First-principles data

Compound	Symmetry	Case	Theory	Result	experimental value
MgS	Pm-3m	-	r²SCAN	D_calc 2.21 g/cm3; signed distance to the hull of all other phases (positive above) 864 meV atom⁻¹; E_coh 3.15 eV per atom; DOS(EF) 0.54 per eV per atom	MgS (Fm-3m): cohesive energy 4 eV per atom (from formation heats); MgS (cubic, Fm-3m): density 2.68 g/cm³ (298 K)
ScPd2B	P6222	-	r²SCAN	D_calc 7.50 g/cm3; signed distance to the hull of all other phases (positive above) 150 meV atom⁻¹; E_coh 5.28 eV per atom; DOS(EF) 0.19 per eV per atom	-
K₂P₄O₁₁	C2	-	r²SCAN	D_calc 2.23 g/cm3; signed distance to the hull of all other phases (positive above) 7 meV atom⁻¹; E_coh 5.02 eV per atom	-
ordered PtSn₀.₅Si₀.₅	P2₁/c	-	r²SCAN	D_calc 12.76 g/cm3; signed distance to the hull of all other phases (positive above) 38 meV atom⁻¹; E_coh 5.43 eV per atom; DOS(EF) 0.30 per eV per atom	-
MnRuRhSb	F-43m	-	r²SCAN	D_calc 10.41 g/cm3; E_coh 4.75 eV per atom; DOS(EF) 0.36 per eV per atom	-
ordered W₀.₅Mo₀.₅HBr₂	C2/m	-	r2SCAN+U	D_calc 4.84 g/cm3; signed distance to the hull of all other phases (positive above) 179 meV atom⁻¹	-
Sm2SnS5	Pbam	-	r²SCAN	D_calc 5.56 g/cm3; signed distance to the hull of all other phases (positive above) -8 meV atom⁻¹	-
Nb5Re4Ir9Pd2	P4/mmm	-	r²SCAN	D_calc 17.38 g/cm3; E_coh 7.17 eV per atom; DOS(EF) 0.62 per eV per atom	-
Eu₅Nb₄MoO₂₀	C2/c	-	r²SCAN	D_calc 6.54 g/cm3; signed distance to the hull of all other phases (positive above) -24 meV atom⁻¹; E_coh 6.41 eV per atom; DOS(EF) 0.61 per eV per atom	-
TbCoGa	Pnma	-	GGA-PBE	D_calc 8.95 g/cm3; signed distance to the hull of all other phases (positive above) 20 meV atom⁻¹; DOS(EF) 0.84 per eV per atom	-
LiV2F7	C2/c	-	r2SCAN+rVV10	D_calc 3.62 g/cm3; signed distance to the hull of all other phases (positive above) 32 meV atom⁻¹; E_coh 5.03 eV per atom	-
CuHgMn₂O₆	C2/m	-	r²SCAN	D_calc 5.41 g/cm3; signed distance to the hull of all other phases (positive above) 32 meV atom⁻¹; E_coh 4.19 eV per atom	-
Y(SeH)Se	P2₁/m	-	r²SCAN	D_calc 4.70 g/cm3; signed distance to the hull of all other phases (positive above) 28 meV atom⁻¹; E_coh 4.23 eV per atom	-
LiFe2F6	C2/m	-	GGA-PBE	D_calc 3.60 g/cm3; signed distance to the hull of all other phases (positive above) 43 meV atom⁻¹; E_coh 4.32 eV per atom	-
Hf₂ZrO₆	Pmn2₁	-	r²SCAN	D_calc 8.94 g/cm3; signed distance to the hull of all other phases (positive above) 36 meV atom⁻¹; E_coh 7.69 eV per atom	-
SrRh₂As₂	P3₂21	-	r²SCAN	D_calc 7.17 g/cm3; signed distance to the hull of all other phases (positive above) 8 meV atom⁻¹; E_coh 4.57 eV per atom; DOS(EF) 0.035 per eV per atom	-
BaRh₂B₂	I4/mmm	-	r²SCAN	D_calc 6.93 g/cm3; E_coh 5.64 eV per atom; DOS(EF) 0.22 per eV per atom	-
BeB₂C₄	Cm	-	r²SCAN	D_calc 2.30 g/cm3; E_coh 6.67 eV per atom	-
FeB	Cmcm	-	r²SCAN	D_calc 6.87 g/cm3; signed distance to the hull of all other phases (positive above) -52 meV atom⁻¹; E_coh 5.69 eV per atom; DOS(EF) 0.46 per eV per atom	FeB (Pnma): density 6.75 g/cm³
CaNb₃O₆	P6₃22	-	r²SCAN	D_calc 5.13 g/cm3; E_coh 6.69 eV per atom; DOS(EF) 0.304 per eV per atom	-
LiCdRe₃N₆	R3	-	GGA-PBE	D_calc 10.19 g/cm3; signed distance to the hull of all other phases (positive above) 2 meV atom⁻¹; E_coh 5.37 eV per atom	-
VO(AsO4)	Cc	no spin	r²SCAN	D_calc 3.72 g/cm3; E_coh 4.96 eV per atom	-
Cs₂FeInF₆	Fm-3m	-	r²SCAN	D_calc 4.76 g/cm3; E_coh 4.04 eV per atom	-
LiBS₂O₈	P-4	-	r²SCAN	D_calc 2.48 g/cm3; signed distance to the hull of all other phases (positive above) 23 meV atom⁻¹; E_coh 4.78 eV per atom	-